formula, symmetry, system, theory, result, experimental value
Pd2O3, P2/m, no spin, DFT-r2SCAN, E_form -0.50 eV per atom, -
Ti2CuAl3, P63/mmc, -, DFT-r2SCAN, atomic volume 15.1 Å³ per atom, -
Al2F11HK2Mg2O, "P2_12_12_1, No. 19", (0 1 0) surface plane, DFT-r2SCAN, ionization energy 7.17 eV, -
Ba5F24In4Yb, "P4/m, No. 83", -, DFT-r2SCAN, atomic volume 14.6 Å³ per atom, -
CTi2Zr, "C2/m, No. 12", -, DFT-r2SCAN, atomic volume 15.5 Å³ per atom, -
tin(II) chloride phosphate, "Cmcm, No. 63", -, r2SCAN+rVV10, E_form -1.89 eV per atom, -
CuI, P42/m, -, DFT-r2SCAN, E_form -0.21 eV per atom, "CuI (F-43m): formation enthalpy -16.4 kcal/mol, or -0.356 eV/atom (298 K)"
Al3Ca2Mn, "P4_332, No. 212", (1 0 0) surface plane, DFT-r2SCAN, work function 3.08 eV, -
Mo4O3(PO4)2, P-1, -, r2SCAN+U, total magnetic moment per atom 0.00 Bohr magnetons per atom, -
C13H7N3Se, "P2_1, No. 4", -, "G₀W₀@r2SCAN, before the exciton", "calculated E_g (G0W0, no excitonic correction) 2.16 eV", -
GdO3Ru perovskite, -, -, DFT-HSE06, "calculated smallest direct band-gap energy E_g,dir 1.78 eV; calculated energy gap including spin-orbit interaction 1.72 eV", -
BaBe5P4, I-4, -, DFT-r2SCAN, E_form -0.57 eV per atom, -
Cr2OSe4Si, "R3m, No. 160", -, "PET-OMat, harmonic, on a structure that the potential relaxed and DFT didn't", "lowest Γ-point optical phonon frequency from a machine-learned potential (negative if imaginary) 11 cm⁻¹; MLIP highest zone-center phonon frequency without the non-analytical correction 1167 cm⁻¹; minimum phonon frequency over cell-doubling q-points with a machine-learned interatomic potential (negative values denote imaginary frequencies) 5 cm⁻¹; MLIP minimum phonon frequency ω_min (negative if imaginary, otherwise 0) 0 cm⁻¹; highest phonon frequency from a machine-learned interatomic potential 1167 cm⁻¹; average phonon frequency from a machine-learning interatomic potential 241 cm⁻¹", -
NbO6SrV, "C2, No. 5", -, DFT-r2SCAN, atomic volume 14.8 Å³ per atom, -
TlFeO2, P21, -, DFT-HSE06, "calculated smallest direct band-gap energy E_g,dir 3.18 eV", -
GeS5Sr2Zn, "P2_1/c, No. 14", -, DFT-r2SCAN, mass per unit volume 3.49 g cm⁻³; E_compound − E_competing phases 76 meV atom⁻¹; E_coh 4.05 eV per atom, -
AlNO4, "P6_1, No. 169", start: r²SCAN, derived from DFT (r2SCAN), E_g (r2SCAN starting point of G0W0) 3.90 eV, -
Rh4SbTe3, "P6_3/mmc, No. 194", -, DFT-r2SCAN, atomic volume 19.8 Å³ per atom, -
Be3S2Se4Zn3, "Cm, No. 8", -, DFT-r2SCAN, atomic volume 18.8 Å³ per atom, -
HgS4Tl2, "I-4, No. 82", -, r2SCAN+rVV10, E_form -0.19 eV per atom, -
LiS4V2, "F-43m, No. 216", -, r2SCAN+rVV10, "calculated smallest direct band-gap energy E_g,dir 0.47 eV", -
AlMn2Zn, "P4/mmm, No. 123", -, DFT-r2SCAN, E_form -0.19 eV per atom, -
Sn2WO7, P21, -, r2SCAN+rVV10, mass per unit volume 7.51 g cm⁻³; E_compound − E_competing phases 34 meV atom⁻¹; E_coh 5.60 eV per atom, -
iron orthosilicate, "Fddd, No. 70", (0 0 1) surface plane, DFT-r2SCAN, surface energy per unit area 0.39 J m⁻², -
BiGa3O6, "Pbcm, No. 57", -, DFT-r2SCAN, "calculated smallest direct band-gap energy E_g,dir 3.78 eV", -
Bi2MnTi4, "I4/mcm, No. 140", -, DFT-r2SCAN, E_form -0.30 eV per atom, -
LaPd6Si3, P21/m, -, DFT-r2SCAN, mass per unit volume 8.76 g cm⁻³; E_compound − E_competing phases 28 meV atom⁻¹; E_coh 5.04 eV per atom; total density of states (TDOS) at E_F 0.42 per eV per atom, -
perovskite neodymium chromite, -, -, DFT-r2SCAN, incompressibility 194 GPa, -
Bi12FeRh3, "R-3, No. 148", "(02-21) surface plane, spin-paired calculation", DFT (LDA), surface energy per unit area 0.78 J m⁻², -
Au3RhSb2, "Pm, No. 6", -, r2SCAN+rVV10, atomic volume 19.8 Å³ per atom, -
TeTm8, "P-62m, No. 189", -, DFT-r2SCAN, atomic volume 29.5 Å³ per atom, -
Ag2Hg2GeO5, C2, -, DFT-r2SCAN, atomic volume 15.3 Å³ per atom, -